Computed values

compound & space group & functional & result \\
\hline
Mg5Ga & Amm2 & r2SCAN meta-GGA & number of 4s electrons per gallium atom in filled states 1.7; occupied Ga 4s band centre relative to E$_{F}$ -5.98 eV; number of 4p electrons per gallium atom in filled states 3.3; occupied Ga 4p band centre relative to E$_{F}$ -2.78 eV \\
NiPd$_{2}$Sb$_{6}$ & P$\bar{3}$1m, no. 162 & r2SCAN meta-GGA & number of 5p electrons per antimony atom in filled states 3.3; occupied Sb 5p band centre relative to E$_{F}$ -3.22 eV \\
KAlF4 & P4/mbm & r2SCAN meta-GGA & number of 3p electrons per potassium atom in filled states 6.0; occupied K 3p band centre relative to the VBM -9.52 eV; number of 3p electrons per aluminum atom in filled states 0.5; occupied Al 3p band centre relative to the VBM -3.42 eV; number of 2p electrons per fluorine atom in filled states 5.7; occupied F 2p band centre relative to the VBM -1.64 eV \\
C$_{12}$H$_{22}$CdN$_{4}$O$_{14}$ & P$\bar{1}$, no. 2 & r2SCAN+rVV10 & number of 2p electrons per nitrogen atom in filled states 3.7; occupied N 2p band centre relative to the VBM -4.82 eV; number of 1s electrons per hydrogen atom in filled states 0.5; occupied H 1s band centre relative to the VBM -6.00 eV; number of 4d electrons per cadmium atom in filled states 10; occupied Cd 4d band centre relative to the VBM -5.92 eV \\
BaSm$_{2}$PdO$_{5}$ & P4/mbm, no. 127 & r2SCAN meta-GGA & number of 5p electrons per barium atom in filled states 5.9; occupied Ba 5p band centre relative to the VBM -11.53 eV; number of 5d electrons per samarium atom in filled states 1.3; occupied Sm 5d band centre relative to the VBM -2.91 eV; number of 4d electrons per palladium atom in filled states 8.5; occupied Pd 4d band centre relative to the VBM -2.31 eV \\
RbGe$_{3}$NbO$_{9}$ & P$\bar{6}$c2, no. 188 & r2SCAN meta-GGA & number of 4p electrons per rubidium atom in filled states 6.0; occupied Rb 4p band centre relative to the VBM -8.06 eV; number of 4s electrons per germanium atom in filled states 0.5; occupied Ge 4s band centre relative to the VBM -7.30 eV; number of 4p electrons per germanium atom in filled states 0.9; occupied Ge 4p band centre relative to the VBM -4.02 eV \\
Ca$_{2}$In$_{3}$Sn & Pmm2, no. 25 & r2SCAN meta-GGA & number of 5s electrons per indium atom in filled states 1.3; occupied In 5s band centre relative to E$_{F}$ -5.75 eV; number of 5p electrons per indium atom in filled states 2.4; occupied In 5p band centre relative to E$_{F}$ -2.80 eV; number of 5s electrons per tin atom in filled states 1.5; occupied Sn 5s band centre relative to E$_{F}$ -7.43 eV \\
Na$_{5}$PuO$_{6}$ & C2/m, no. 12 & r2SCAN meta-GGA & number of 6d electrons per plutonium atom in filled states 1.7; occupied Pu 6d band centre relative to the VBM -2.92 eV; number of 5f electrons per plutonium atom in filled states 4.7; occupied Pu 5f band centre relative to the VBM -1.44 eV; number of 2p electrons per oxygen atom in filled states 4.8; occupied O 2p band centre relative to the VBM -1.60 eV \\
Sc$_{5}$Zr$_{5}$Ge$_{6}$ & Amm2, no. 38 & r2SCAN meta-GGA & number of 4p electrons per germanium atom in filled states 3.2; occupied Ge 4p band centre relative to E$_{F}$ -2.73 eV \\
YRuIn & P21/m & r2SCAN meta-GGA & number of 4d electrons per yttrium atom in filled states 2.0; occupied Y 4d band centre relative to E$_{F}$ -2.16 eV; number of 4d electrons per ruthenium atom in filled states 7.6; occupied Ru 4d band centre relative to E$_{F}$ -1.64 eV; number of 5s electrons per indium atom in filled states 1.1; occupied In 5s band centre relative to E$_{F}$ -6.18 eV \\
Pd$_{5}$Se & Cmmm, no. 65 & r2SCAN meta-GGA & number of 4d electrons per palladium atom in filled states 9.3; occupied Pd 4d band centre relative to E$_{F}$ -2.56 eV; number of 4p electrons per selenium atom in filled states 4.1; occupied Se 4p band centre relative to E$_{F}$ -5.36 eV \\
C$_{9}$H$_{6}$INO & P2$_{1}$/c, no. 14 & r2SCAN+rVV10 & number of 2p electrons per nitrogen atom in filled states 2.3; occupied N 2p band centre relative to the VBM -7.03 eV; number of 5p electrons per iodine atom in filled states 4.8; occupied I 5p band centre relative to the VBM -1.75 eV \\